Simulation summary

crystal  symmetry  system  theory  remark  RPA energy released on N2 uptake [eV per molecule]
tetragonal YSc2Al  P4/mmm  reaction: uptake_N2  the RPA on a reaction (on r²SCAN's orbitals, with some energies from r²SCAN)  from its rivals  9.05
CaNi2Ga3  Cmcm  -  the RPA on a reaction (on r²SCAN's orbitals)  -  2.23